Calculated properties

PET-OMat-S (machine-learned potential) gives a nanosheet of BiSBr (both in-plane lattice constants changed by +0.75%) an energy difference ΔE with respect to the unstrained lattice of 0.782 meV atom⁻¹ and a mean in-plane stress (σ$_{xx}$ + σ$_{yy}$)/2 (negative in compression) of 0.415 N/m.
PET-OMAD-S (machine-learned potential) predicts that rhombohedral ZrHfN$_{2}$ (#166) ((0001) in-plane biaxial strain of -2.25%, no out-of-plane cell relaxation) has an energy difference ΔE with respect to the unstrained lattice of 22.05 meV atom⁻¹ and a ⟨σ$_{∥}$⟩ (tension positive) of -14.09 GPa.
PET-OMat-S (machine-learned potential) predicts that monoclinic Cr$_{3}$Te$_{4}$ ((010) in-plane biaxial strain of -3%, no out-of-plane cell relaxation) has an energy difference ΔE with respect to the unstrained lattice of 14.26 meV atom⁻¹ and a ⟨σ$_{∥}$⟩ (tension positive) of -3.166 GPa.
r2SCAN predicts that rock-salt PbTe (#225) (uniaxial strain ε = +1.2% along [001]) has an energy difference ΔE with respect to the unstrained lattice of 1.671 meV atom⁻¹ and a uniaxial normal stress (compression negative) of 1.291 GPa.
PBEsol gives orthorhombic TiZrPb$_{2}$O$_{6}$ (#25) (-2.25% isotropic strain within the (001) plane) an energy difference ΔE with respect to the unstrained lattice of 6.594 meV atom⁻¹ and a ⟨σ$_{∥}$⟩ (tension positive) of -3.065 GPa.
r2SCAN gives hexagonal OsHfSi (#189) (uniaxial strain ε = -1.2% along [11$\bar{2}$0]) an energy difference ΔE with respect to the unstrained lattice of 2.340 meV atom⁻¹ and a uniaxial normal stress (compression negative) of -3.950 GPa.
PET-OMat-S (machine-learned potential) predicts that tetragonal Al$_{4}$Cu$_{3}$Ni (#123) (-0.75% isotropic strain within the (110) plane) has an energy difference ΔE with respect to the unstrained lattice of 1.062 meV atom⁻¹ and a ⟨σ$_{∥}$⟩ (tension positive) of -1.757 GPa.
MACE-MPA-0+D3(BJ) (machine-learned potential) predicts that MgZn2O3 (P3m1) (-4.5% biaxial strain in the (10-10) plane, other dimensions held) has an energy difference ΔE with respect to the unstrained lattice of 48.52 meV atom⁻¹ and a ⟨σ$_{∥}$⟩ (tension positive) of -15.51 GPa.